Computed values

compound; symmetry; functional; remark; energy of mixing from Cu3BiS4 and Li3BiS4 in the I-42m structure [meV/atom]
Bi1 Cu1 Li2 S4; I-42m; DFT-PBEsol; doubtful: the cell and its end members may not have kept one structure; 9.585